Calculated properties

| compound | symmetry | method | result |
|---|---|---|---|
| Gd2CSe | R-3m | DFT (PBE) | mass density 8.04 g/cm³; cohesive energy E_c 5.53 eV/atom; DOS(E_F) 0.03 per eV per atom |
| LiMgFeF6 | P312 | r2SCAN+U | mass density 3.35 g/cm³; energy above the convex hull of competing phases 55 meV/atom |
| Fr2TlScCl6 | P21 | HSEsol | computed smallest direct band-gap energy E_g,dir 5.13 eV; computed fundamental gap including spin–orbit effects 4.94 eV; mass density 4.35 g/cm³; energy above the convex hull of competing phases 32 meV/atom |
| Cr3CAs | I4/mcm | DFT (r2SCAN) | mass density 6.77 g/cm³; energy above the convex hull of competing phases 91 meV/atom; cohesive energy E_c 4.26 eV/atom; DOS(E_F) 0.73 per eV per atom |